Compound  Symmetry  System  Theory  Result
ZrRh2Cu  P4/mmm  -  DFT (r2SCAN)  resistivity times mean free path, ρλ (in the basal plane) 10.01 10⁻¹⁶ Ω m²; resistivity times mean free path, ρλ (along c) 17.61 10⁻¹⁶ Ω m²
NbPt  P4/mmm, tetragonal  -  AM05  resistivity times mean free path, ρλ (in the basal plane) 7.718 10⁻¹⁶ Ω m²; resistivity times mean free path, ρλ (along c) 8.864 10⁻¹⁶ Ω m²
SrZrAu₂  P4/mmm, tetragonal  cell parameters taken from SrZrPt₂  DFT (r2SCAN)  resistivity times mean free path, ρλ (in the basal plane) 8.640 10⁻¹⁶ Ω m²; resistivity times mean free path, ρλ (along c) 34.14 10⁻¹⁶ Ω m²
HfPt2Ni  P4/mmm  -  DFT (r2SCAN)  resistivity times mean free path, ρλ (in the basal plane) 65.70 10⁻¹⁶ Ω m²; resistivity times mean free path, ρλ (along c) 57.98 10⁻¹⁶ Ω m²
bcc tantalum  -  +1% axial strain in the [001] direction  DFT-PBEsol  resistivity times mean free path, ρλ (in the basal plane) 4.101 10⁻¹⁶ Ω m²; resistivity times mean free path, ρλ (along c) 4.233 10⁻¹⁶ Ω m²; energy relative to the unstrained cell 0.912 meV/atom; uniaxial stress, positive in tension 1.511 GPa
Ti₂RhN  R-3m, rhombohedral  -  DFT (r2SCAN)  resistivity times mean free path, ρλ (in the basal plane) 6.781 10⁻¹⁶ Ω m²; resistivity times mean free path, ρλ (along c) 17.19 10⁻¹⁶ Ω m²
SrPt₂B₂C  I4/mmm, tetragonal  -  DFT-PBEsol  resistivity times mean free path, ρλ (in the basal plane) 28.80 10⁻¹⁶ Ω m²; resistivity times mean free path, ρλ (along c) 21.21 10⁻¹⁶ Ω m²; Poisson's ratio (Hill average) 0.314; longitudinal speed of sound in a polycrystal 5.198 km/s; transverse speed of sound in a polycrystal 2.705 km/s; elastic Debye temperature 381.2 K
SrAg₂GaGe  I4mm, tetragonal  -  DFT-PBEsol  resistivity times mean free path, ρλ (in the basal plane) 16.62 10⁻¹⁶ Ω m²; resistivity times mean free path, ρλ (along c) 10.23 10⁻¹⁶ Ω m²; Poisson's ratio (Hill average) 0.319; longitudinal speed of sound in a polycrystal 3.894 km/s; transverse speed of sound in a polycrystal 2.007 km/s; elastic Debye temperature 242.6 K
body-centered tetragonal indium  -  -  DFT (LDA)  resistivity times mean free path, ρλ (in the basal plane) 7.744 10⁻¹⁶ Ω m²; resistivity times mean free path, ρλ (along c) 7.279 10⁻¹⁶ Ω m²
WRuIr₂  I4/mmm, tetragonal  -  DFT (r2SCAN)  resistivity times mean free path, ρλ (in the basal plane) 9.807 10⁻¹⁶ Ω m²; resistivity times mean free path, ρλ (along c) 7.006 10⁻¹⁶ Ω m²
MgCd₂Sn  P4/mmm, tetragonal  cell parameters taken from MgAg₂Sn  DFT (r2SCAN)  resistivity times mean free path, ρλ (in the basal plane) 9.255 10⁻¹⁶ Ω m²; resistivity times mean free path, ρλ (along c) 8.132 10⁻¹⁶ Ω m²
ScZn₂Ga  P4/mmm, tetragonal  -  DFT (r2SCAN)  resistivity times mean free path, ρλ (in the basal plane) 9.365 10⁻¹⁶ Ω m²; resistivity times mean free path, ρλ (along c) 8.598 10⁻¹⁶ Ω m²
MgB  R-3m, rhombohedral  -  r²SCAN-L  resistivity times mean free path, ρλ (in the basal plane) 11.41 10⁻¹⁶ Ω m²; resistivity times mean free path, ρλ (along c) 19.04 10⁻¹⁶ Ω m²
MgScTi  P3m1, trigonal  cell parameters taken from MgScZr  DFT (r2SCAN)  resistivity times mean free path, ρλ (in the basal plane) 17.80 10⁻¹⁶ Ω m²; resistivity times mean free path, ρλ (along c) 70.46 10⁻¹⁶ Ω m²
RhCu₂Al  P4mm, tetragonal  -  r²SCAN+rVV10  resistivity times mean free path, ρλ (in the basal plane) 10.91 10⁻¹⁶ Ω m²; resistivity times mean free path, ρλ (along c) 21.66 10⁻¹⁶ Ω m²
fcc silver  -  +0.8% axial strain in the [111] direction  DFT (r2SCAN)  resistivity times mean free path, ρλ (in the basal plane) 8.513 10⁻¹⁶ Ω m²; resistivity times mean free path, ρλ (along c) 8.582 10⁻¹⁶ Ω m²; energy relative to the unstrained cell 0.324 meV/atom; uniaxial stress, positive in tension 0.930 GPa
Ba2AgCu  P4/mmm  -  DFT-PBEsol  resistivity times mean free path, ρλ (in the basal plane) 10.75 10⁻¹⁶ Ω m²; resistivity times mean free path, ρλ (along c) 13.95 10⁻¹⁶ Ω m²; Poisson's ratio (Hill average) 0.295; longitudinal speed of sound in a polycrystal 2.716 km/s; transverse speed of sound in a polycrystal 1.466 km/s; elastic Debye temperature 156.8 K
L10 TaIr  -  -  DFT (r2SCAN)  resistivity times mean free path, ρλ (in the basal plane) 6.316 10⁻¹⁶ Ω m²; resistivity times mean free path, ρλ (along c) 6.839 10⁻¹⁶ Ω m²
Lu₂SiSe  R-3m, rhombohedral  -  DFT (r2SCAN)  resistivity times mean free path, ρλ (in the basal plane) 46.97 10⁻¹⁶ Ω m²
Ca₂CoPtN  P4/mmm, tetragonal  -  DFT-PBEsol  resistivity times mean free path, ρλ (in the basal plane) 64.64 10⁻¹⁶ Ω m²; resistivity times mean free path, ρλ (along c) 7.126 10⁻¹⁶ Ω m²; Poisson's ratio (Hill average) 0.298; longitudinal speed of sound in a polycrystal 4.807 km/s; transverse speed of sound in a polycrystal 2.580 km/s; elastic Debye temperature 334.9 K
Ni₃Ga₂Zn  P-3m1, trigonal  -  DFT-PBEsol  resistivity times mean free path, ρλ (in the basal plane) 6.913 10⁻¹⁶ Ω m²; resistivity times mean free path, ρλ (along c) 7.113 10⁻¹⁶ Ω m²; Poisson's ratio (Hill average) 0.384; longitudinal speed of sound in a polycrystal 5.099 km/s; transverse speed of sound in a polycrystal 2.214 km/s; elastic Debye temperature 327.7 K
Pd5In  R32  -  DFT-PBEsol  resistivity times mean free path, ρλ (in the basal plane) 9.003 10⁻¹⁶ Ω m²; resistivity times mean free path, ρλ (along c) 18.48 10⁻¹⁶ Ω m²; Poisson's ratio (Hill average) 0.367; longitudinal speed of sound in a polycrystal 4.651 km/s; transverse speed of sound in a polycrystal 2.130 km/s; elastic Debye temperature 288.1 K
Na  Im-3m  -2.25% biaxial strain in the (111) plane  vdW-DF3-opt1  resistivity times mean free path, ρλ (in the basal plane) 13.50 10⁻¹⁶ Ω m²; resistivity times mean free path, ρλ (along c) 13.53 10⁻¹⁶ Ω m²; mean in-plane stress, positive in tension -0.399 GPa
ZnIn  P6₃/mmc, hexagonal  -  DFT (r2SCAN)  resistivity times mean free path, ρλ (in the basal plane) 9.982 10⁻¹⁶ Ω m²; resistivity times mean free path, ρλ (along c) 10.14 10⁻¹⁶ Ω m²